Formula  Space group  Case  Functional  Remark  Result
inward F transport at the tetragonal MoSi2(110) surface terminated by both Mo and Si  -  the most weakly bound atom of an adsorbed layer of 5.6 F atoms/nm² (3 per cell), with the others left on the surface, from its most stable site on the surface to that 2.15 to 4.3 Å deep  rev-vdW-DF2  not checked against measurements; a lower route may have been missed; the saddle leads to a state with a displaced host atom  overall activation barrier Ea (not ZPE-corrected) 4.98 eV
Pca2_1 Hf0.5Zr0.5O2(001) ferroelectric capacitor with RuAl(110) top and bottom electrodes in short circuit  -  8-cation-layer film, cation-ordered, RuAl electrodes (CsCl structure) strained to the film's lattice, monodomain, sharp interfaces, polarization referenced to the cubic fluorite phase  LDA on r2SCAN+rVV10 geometries  the same calculation in r2SCAN+rVV10 missed its lab check; includes any change in the interface's bonding  change in the interfacial barrier EC − EF on ferroelectric switching (P away from minus toward the electrode) -0.05 eV
a free-standing (-111) film of 6 cation layers cut from monoclinic (P21/c) Hf0.5Zr0.5O2  -  Hf and Zr in alternate planes, bare, doped with 1 La for Hf and 1 F for O per 44 Å² cell, dopants in the middle layers  LDA on r2SCAN+rVV10 geometries  not checked against measurements  solution energy of lanthanum for host + hexagonal La2O3 + HF → La-doped host + monoclinic HfO2 + H2O -0.108 eV per La; abs. change in face-to-face E_vac offset (doped vs. undoped) 0.34 eV
acetic acid adsorbed on α-quartz SiO2(10-10) with 7.6 vicinal silanols per nm²  -  molecularly adsorbed at 0.76 per nm²  HSE06-D3//r2SCAN+rVV10  the same calculation in r2SCAN+rVV10 missed its lab check  electronic adsorption energy ΔE_ads, exothermic negative -0.79 eV
SiH3SiH2 on Si-terminated tetragonal WSi2(112) with 16.9 preadsorbed F atoms per nm²  -  1.24 nm² of surface per periodic cell  rev-vdW-DF2  the surface itself rearranges; the layer rearranges into a lower form than its reference; may include a further rebuilding of the surface  net QTAIM charge on the adsorbate 0.36 e; Δφ on adsorption -0.39 eV; top harmonic vibrational frequency of the adsorbed species 2206 cm⁻¹
GaP (F-43m) with C on 6.25% of the P sites (1.5×10²¹ cm⁻³)  -  periodic array of neutral dopants, at the undoped r2SCAN lattice, no spin-orbit coupling  DFT-r2SCAN  not checked against measurements  hole Fermi energy Ev − EF of the undoped host at equal hole density in the rigid-band approximation 0.335 eV; Fermi-level density of states N(EF) for the same number of holes in rigid host bands 7.3e+21 per eV per cm³
pristine AlN(10-10)  -  reaction SiH2Cl2(g) → SiH2Cl* + Cl* (dissociative adsorption; SiH2Cl goes to the N atom and Cl to the Al atom) at two bonded surface atoms (bare Al and bare N), calculated in a cell of 1.23 square nanometers  rev-vdW-DF2//r2SCAN+rVV10  not checked against measurements  energy change on reactant adsorption (adsorbed minus separated) -3.75 eV
uncovered (111) face of iridium  -  I atom (bonded to Ti, and to 2 Ir of the surface; one of 2 alike) of intact adsorbed TiI4, surface coverage 0.98 nm⁻²  r2SCAN ΔSCF on r2SCAN+rVV10 geometries  its lab check passed, but had no case like this; partly dissociated, with a bond stretched by over 18%; at best metastable, as a reacted form is lower  I 3d5/2 core-level binding energy (CLBE, Fermi-level reference, aligned to one measured peak) 619.66 eV
SiH2I2(ads) → SiHI2(ads) + H(ads) on TiSi2(111) (C54 phase, Si termination, F precoverage 15.4 nm⁻²)  -  1.36 nm² of surface per periodic cell  harmonic transition-state theory on optB88-vdW//rev-vdW-DF2  the same calculation in rev-vdW-DF2 missed its lab check on clean surfaces' barriers; the layer has a lower arrangement that the search missed; the surface itself rearranges; counts from the reactant's rearranged layer; the top may be too high, as its layer is in a higher form than the reactant's; may include a further rebuilding of the surface  log10 γ (reaction probability per gas-phase collision with the surface, no blocking by the layer, 300 °C) -9.7
β-Si3N4(0001) slab capped with 6.0 NH2/nm² and 6.0 NH/nm²  -  etch step (*N)2(*NH)SiF + HF(g) + H2O(g) → (*N)2SiF2···*NH2 + H2O(g) (HF adding across the Si-N back bond (to *NH), with H2O as the proton's relay; biaxially strained by +4%), computational cell spanning 1.62 nm² in the surface plane  HSE06-D3(BJ)//r2SCAN+rVV10 with a CCSD(T) cluster correction  r2SCAN+rVV10 missed its lab check on barriers; the saddle covers only part of the step  energy barrier from the adsorbed reactants to the transition state 1.59 eV; maximum energy increase from any state to any later state along the reaction path, counting desorption 1.59 eV
a-In–Ga–Zn–O with cation ratio In:Ga:Zn = 2:1:3  -  Zn atom (bonded to 5 O at 1.95 to 2.50 Å), no defects, quench #4  r2SCAN with semicore states  such values missed their lab check; a learned potential made the glass  ⁶⁷Zn C_Q 17.7 MHz
H adsorbed on clean GaAs(110), coverage 1.5 nm⁻²  -  simulation cell with a 1.35 nm² cross-section parallel to the surface  RPBE//r2SCAN+rVV10  r2SCAN+rVV10 missed its lab check on level shifts  E_vac(modified) − E_vac(unmodified), each relative to the potential deep in the slab -0.02 eV
chlorinated rutile TiO2(110), with 2.6 terminal Cl and 2.6 bridging Cl per nm²  -  recoil ejection of TiCl from the surface, entire TiCl fragment knocked perpendicularly away from the surface, initially held by 5 Ti–O bonds with its Ti atom 2.21 Å lower than the highest atom, lateral cell area 1.15 nm², 0 K  DFT-r2SCAN  not checked against measurements  frozen-fragment dissociation energy for loss of neutral TiCl 16.45 eV
the reaction Ru(CH2CHCHCH2)(PhEt)* → Ru(PhEt)* + CH2CHCHCH2* on Ru(0001) precovered with 3.8 NH per nm²  -  1.59 nm² cell, PhEt: ethylbenzene  rev-vdW-DF2  this method missed its lab check on clean surfaces' barriers; the barrier may be far too high, as the path may not begin at the reactant's lowest pose; DFT didn't follow the whole path  transition-state energy referenced to the vapor-phase reactant -1.53 eV; change in apparent activation energy relative to the clean surface, both measured from the gas phase 1.34 eV
bixbyite indium(III) oxide  Ia-3  Al–Mo defect pair (Al_In–Mo_In), charge +1, spin 1, on the In site with 6 O at a mean 2.18 Å and the In site with 6 O at a mean 2.19 Å, about C1 symmetry, nucleus: In with 6 O at 2.13 to 2.26 Å, 3.39 Å from the atom with the most spin  DFT-HSE06  -  ¹¹⁵In nuclear quadrupole coupling constant 134 MHz; quadrupole asymmetry parameter 0.76; net unpaired spin inside the atomic Voronoi polyhedron 0.009 electrons; atomic s spin population ρs (PAW sphere) 0.008 electrons; site-projected net spin of p character (PAW sphere) 0.003 electrons
ditantalum silicide  I4/mcm  freestanding (100) thin film (t = 1.03 nm), 10 atomic planes, top and bottom surfaces terminated by silicon  DFT-r2SCAN  -  separation of atomic planes 1 and 2 from the top after relaxation 1.050 Å; separation of atomic planes 2 and 3 from the top after relaxation 0.998 Å; separation of atomic planes 3 and 4 from the top after relaxation 1.037 Å
amorphous In-Ga oxide (In:Ga = 3:1)  -  O atom (bonded to 1 In and 2 Ga at 1.93 to 2.04 Å), defect-free, quenched sample 5  r2SCAN with semicore states  such values missed their lab check; a learned potential made the glass  C_Q(¹⁷O) 5.16 MHz
Aurivillius-phase SBT  Cmc21  substitutional C on the Sr site (C_Sr), dopant-favourable growth limit, (Δμ_C, Δμ_Sr) = (-0.5, -5.01) eV with respect to the elements  r2SCAN with HSE06 band edges  not checked against measurements  formation energy at the VBM for charge state +2 -2.11 eV; formation energy at the VBM for charge state 0 4.43 eV; energy of defect formation with the Fermi level at the gap centre 1.66 eV
a-In–Ga–Zn–O with cation ratio In:Ga:Zn = 4:1:1  -  O atom (bonded to 2 In, 1 Ga and 1 Zn; to 2 In and 1 Zn without the defect; 2.61 Å from the defect) at interstitial H (charge -1; as H on metal; nearest metals Zn at 1.7 Å, In at 1.8 Å, Ga at 2.8 Å, In at 3.3 Å and In at 3.4 Å)  HSE06 on r2SCAN geometries  such values missed their lab check; a learned potential made the glass; usually not the lowest form at this charge  C_Q(¹⁷O) 1.12 MHz
freestanding (001)-oriented tetragonal ZrO2 (P42/nmc) thin film with a thickness of 6 cation layers  -  indexing cell 3.6 Å × 3.6 Å × 5.2 Å, HCl uptake of 1 per 26 Å² per side  r2SCAN on r2SCAN+rVV10 geometries  not checked against measurements; the film left that phase as it relaxed, and what it became depends on the search; the bare film is only metastable  mean HCl uptake energy per molecule, relative to the adsorbate-free film (negative if downhill) -1.651 eV
4H-silicon carbide  -  substitutional Ir on the Si site (Ir_Si), 4H polytype, charge 0, spin 1/2, on the hexagonal site of Si, about Cs symmetry, nucleus: Si with 4 C at 1.88 to 1.90 Å, 3.1 Å from the atom with the most spin, mean of 2 alike  r2SCAN on HSE06 geometries  the isotropic part lacks core polarization  ²⁹Si a_iso -11.9 MHz; ²⁹Si dipolar hyperfine coupling T (A∥ = a_iso + 2T) -0.80 MHz
nickel interstitial in amorphous Zr2Al2O7  -  q = 0, ensemble mean over amorphous models, lowest-energy site in each  DFT-r2SCAN  a learned potential made the glass; charge or spin leaves the guest in some cells  Ni Bader charge 0.49 e; M_tot 1 μ_B
monoclinic HfO2(-111) hydroxylated to 2.3 bridged and 2.3 terminal OH groups/nm²  -  C atom (in C7H9Ru; bonded to H, 2 C and Ru; one of 4 alike) of the adsorbed product of the step O-H* + Ru(EtCp)2 → O-Ru(EtCp)* + EtCpH, surface coverage 0.76 nm⁻²  PBEsol ΔSCF on r2SCAN+rVV10 geometries  not checked against measurements; the product may have lower forms  core-level C 1s binding-energy shift (relative to C bonded to H, 2 C and Ru in gaseous Ru(EtCp)2, the lower in binding energy of 2 such) -0.08 eV
CH2OH adsorbed on the (10-11) facet of Ni2Al3 with Al as the terminating layer  -  -  rev-vdW-DF2  -  net QTAIM charge on the adsorbate -0.87 e; work function change upon adsorption at one adsorbate per 1.21 nm² -0.44 eV; top harmonic vibrational frequency of the adsorbed species 3603 cm⁻¹
dimer-reconstructed (100) face of Si0.5Ge0.5 with OH bound to each dimer's silicon atom and H to its germanium partner, alternating sides along the row  -  etch step (*Ge)2(*GeH)Si(OH) + H2O(g) + H2O(g) → (*Ge)(*GeH)Si(OH)2 + *GeH + H2O(g) (H2O breaking the Si-Ge back bond, with a second H2O as the proton's relay), 1.22 nm² slab cell, reaction at the Si with starting bonds of 1.66 Å to O and 2.39, 2.39 and 2.46 Å to Ge, of which the 2.39 Å one is cleaved  HSE06-D3(BJ)//r2SCAN+rVV10 with a ωB97M-V cluster correction  r2SCAN+rVV10 missed its lab check on barriers; one random arrangement of the alloy  energy barrier from the adsorbed reactants to the transition state 1.75 eV; ΔETS vs. isolated reactants 0.52 eV; ΔE‡_rev (adsorbed products → TS) 1.45 eV
bulk solid phase of AgCl  Fm-3m  etch reaction AgCl(s) + THF(g) → AgCl(THF)(g)  RPBE//r2SCAN+rVV10  only r2SCAN+rVV10 has a lab check's verdict  overall reaction energy per atom removed 0.37 eV
a-Ga2O3  -  O atom (bonded to 3 Ga; 3.28 Å from the defect) at an O vacancy (charge +2; the missing O was bonded to 4 Ga; nearest metals Ga at 2.1 Å, Ga at 2.2 Å, Ga at 2.3 Å, Ga at 2.5 Å and Ga at 3.4 Å)  HSE06 on r2SCAN geometries  such values missed their lab check; a learned potential made the glass; the sign means little, as η is near 1  C_Q(¹⁷O) 5.52 MHz
the reaction Ni(CO)4* → Ni(CO)3* + CO* on Al/Ni-terminated NiAl(110) precovered with 4.3 CO per nm²  -  0.94 nm² cell  rev-vdW-DF2  -  TS imaginary mode frequency with a frozen slab (absolute value) 17 cm⁻¹; q_Bader(ads) at the TS -0.83 e; change in forward activation energy on including zero-point energy 0.00 eV
gallium(III) phosphide  -  substitutional Mn on the Ga site (Mn_Ga), overall spin moment 4 μB when the defect charge is 0, 5 μB when it is -1  DFT-r2SCAN  such energies were too low in their lab check  vertical optical emission energy, conduction band to defect, charge 0 before capture 1.47 eV; E_abs for electron photoemission to the conduction band from q = -1 (vertical) 1.64 eV; Eem^vert (h⁺ capture, initial q = -1) 0.21 eV; vertical photoionization energy for hole emission from charge state 0 0.38 eV
Ge(001)-2×1 surface without adsorbates  -  band of the symmetric B-H stretch of BH2 bonded to two Ge (one mode per cell) at the reacting site after the step BH3(g) → BH2* + H* (at the two atoms of one dimer (bare Ge and bare Ge)), cell covering 2.6 square nanometres  DFT-PBEsol  not checked against measurements; other bonds also changed, which the equation doesn't show; the product may have lower forms  IIR per cell (E ⊥ surface) 12 km/mol
initially bare cubic TaN(100), then modified (N replaced by 3 Cl: 2.6 per nm²)  -  recoil ejection of Cl from the surface, 0.77 nm² slab at 0 K, outermost Cl with 1 bond to substrate Ta, launched at 4.493 eV along the outward normal, single run  r2SCAN molecular dynamics  -  local magnetic moment in the atomic spheres of the Cl at 10.61 fs 0.00 μ_B; local magnetic moment in the atomic spheres of the Cl at 23.95 fs 0.00 μ_B; local magnetic moment in the atomic spheres of the Cl at 40.26 fs 0.07 μ_B; local magnetic moment in the atomic spheres of the Cl at 59.91 fs 0.26 μ_B; local magnetic moment in the atomic spheres of the Cl at 82.36 fs 0.36 μ_B
amorphous indium-zinc oxide (2:1 In:Zn)  -  In atom (with a share of the trapped electrons; neighbours O at 2.14, 2.19, 2.24 and 2.38 Å; nearest metal Zn at 2.84 Å; 1.81 Å from the defect) at an O vacancy holding one H (charge -1; as H on metal; the missing O was bonded to 2 In and 2 Zn; nearest metals Zn at 1.8 Å, In at 1.8 Å, Zn at 2.3 Å, In at 2.3 Å and Zn at 3.3 Å)  DFT-r2SCAN  a learned potential made the glass; the structure isn't a minimum in HSE06; it may ionize in a larger cell; metals trap two of the electrons, and in HSE06 such forms are almost never as stable as charge +1  Δns in the atomic sphere relative to the same atom without the defect 0.13